Calculated properties

GeSiO4 (space group Cmmm), neutral H interstitial, 24-atom cell, from the pure elements / PBEsol+D3(BJ) (remark: doubtful: it includes the strain energy of another functional's geometry) / E_form 2.41 eV